Computed values

r²SCAN, from the optical spectrum run on Hf1 S1 Si1 [P4/nmm] finished: free-carrier plasma energy = 2.83 eV